{"formula": "In5PAs4", "sg": "I-4m2", "case": "+1.2% biaxial strain in the (001) plane", "xc": "DFT-r2SCAN", "strain energy per atom [meV/atom]": 1.991, "average in-plane stress (tensile positive) [GPa]": 0.940}
{"formula": "FePdCu₂", "sg": "P4mm", "case": "[100] axis strained uniaxially by +2%", "xc": "EAM (force field)", "strain energy per atom [meV/atom]": 0.397, "σ_uniaxial (tensile > 0) [GPa]": 0.447}
{"formula": "Ca2Cu2PAs", "sg": "P-6m2", "case": "-0.8% uniaxial strain along [1-100]", "xc": "DFT-HSE06", "strain energy per atom [meV/atom]": 0.622, "σ_uniaxial (tensile > 0) [GPa]": -1.298}
{"formula": "CaZr₂TeO₈", "sg": "Cmmm", "case": "(001)-plane biaxial strain: +3%", "xc": "DFT-r2SCAN", "strain energy per atom [meV/atom]": 22.03, "average in-plane stress (tensile positive) [GPa]": 8.818}
{"formula": "In₂Ga₂STe₃", "sg": "P3m1", "case": "(0001)-plane biaxial strain: -1.5%", "xc": "DFT (LDA)", "strain energy per atom [meV/atom]": 3.666, "average in-plane stress (tensile positive) [GPa]": -1.371}
{"formula": "Cd3ZnTe4", "sg": "Amm2", "case": "+3% uniaxial strain along [100], other dimensions held", "xc": "PET-OMat-S+D3(BJ) (machine-learned potential)", "strain energy per atom [meV/atom]": 5.603, "σ_uniaxial (tensile > 0) [GPa]": 1.779}
{"formula": "2H-Ge", "case": "(112̄0)-plane biaxial strain: +1.2%", "xc": "DFT-PBEsol", "strain energy per atom [meV/atom]": 3.111, "average in-plane stress (tensile positive) [GPa]": 1.838}
{"formula": "GaAl₃As₃Sb", "sg": "Cm", "case": "(100)-plane biaxial strain: -1%", "xc": "DFT-PBEsol", "strain energy per atom [meV/atom]": 2.266, "average in-plane stress (tensile positive) [GPa]": -1.520}